crystal; case; method; harmonic wavenumber of the highest-frequency mode [cm⁻¹]
[Hf(C₆H₄O₂)₂(OH)(H₂O)₂]- in aqueous media; "pentagonal bipyramidal, singlet, ligand bound by 4 phenolic O; ligand, in any protonation state: catecholate"; B3LYP-D4/C-PCM with no outer waters; 3829
[TeO₂F(OH)]2− in water; seesaw geometry, singlet state; B3LYP-D4/C-PCM with no outer waters; 3753
aqueous [Sc(C3H2O4)(OH)(H2O)4]; "pentagonal bipyramidal, singlet, ligand bound by 2 carboxyl O; ligand, in any protonation state: malonate"; B3LYP-D4/C-PCM with no outer waters; 3837
[Ce(C₃H₂O₄)₃(H₂O)₂]3− in water; "distorted square antiprismatic, doublet, ligand bound by 6 carboxyl O; ligand, in any protonation state: malonate"; B3LYP-D4/C-PCM with no outer waters; 3838